Computed values

ScBeSiAs [P4/nmm]; PBEsol; logarithmic average phonon frequency ω_log 26.1 meV; λ × mean-squared phonon energy 203 meV²
ZrBe2 [P63/mmc]; PBEsol; logarithmic average phonon frequency ω_log 26.2 meV; λ × mean-squared phonon energy 389 meV²